Calculated properties

Crystal	Case	Functional	Remark	net GPC (Rh, 100 °C) [atoms/nm²]	net GPC (Rh, 200 °C) [atoms/nm²]	net GPC (Rh, 300 °C) [atoms/nm²]	net GPC (Rh, 400 °C) [atoms/nm²]
CpRh(C2H4)2/purge/CH₃CH(CH₃)OH/purge sequence for thermal Rh ALD on Rh(111)	doses: 10 Pa for 2 s then 100 Pa for 10 s, with 5 s purges	a mean-field microkinetic model on optB88-vdW//rev-vdW-DF2 (worse than guessing on published processes)	this model missed its lab check; the model has no sink for the precursor's carbon, so any that stays limits growth; no growth of Rh, with solid C favoured; that may be false, as this functional puts deposition too far uphill	0.00	0.00	0.00	0.00